DFT results

* neutral hydrolysis of the Sn–N bond of SnF3-NHSn(OH)3 (a model cluster for the oxidized tin nitride surface) in water, microsolvated by 3 additional waters, hydrolysis in pure water: B3LYP-D4/C-PCM (remark: this method missed its lab check; the metal has fewer neighbors than in many solids, so may react far more easily than its film; the metal may hold too few waters; ωB97M-V's barriers on metals are below measured ones; forms with a further bridge, which can be much lower, were left out) Gibbs energy rise at 25 °C (between the two points that set ωB97M-V's barrier) 89.1 kJ/mol